DFT results

formula	symmetry	case	method	result	measured
calcium hexaboride	Pm-3m	ISPIN = 1	r²SCAN	calculated density 2.46 g cm⁻³; cohesive energy per atom 6.06 eV per atom; D(EF) 0.017 per eV per atom	CaB6 (Pm-3m): density 2.49 g/cm³ (298 K)
Sn3GeSe4	Pm	-	HSE06	theoretical direct gap Eg^dir 1.43 eV; theoretical electronic band gap Eg with SOC included 0.92 eV	-
ScMg2	P-3m1	compare: mixture	RPBE against the same mixture	RPBE formation energy with respect to the mixture of competing phases 32 meV/atom	-
Hf3CuBe5	P-62m	-	r²SCAN	heat of formation -0.18 eV per atom	-
(10-11)-oriented SmPt4B surface	P6/mmm	-	r²SCAN	γ_surf 1.61 J/m^2	-
KBiIrO6	Imm2	-	r²SCAN	calculated density 6.28 g cm⁻³; ΔE vs. competing phases 94 meV/atom; cohesive energy per atom 4.00 eV per atom	-
Ba2HfZrN4	Pmma	-	r²SCAN	B0 110 GPa	-
Sc2Hf2O7	C2221	-	HSE06	heat of formation -3.53 eV per atom	-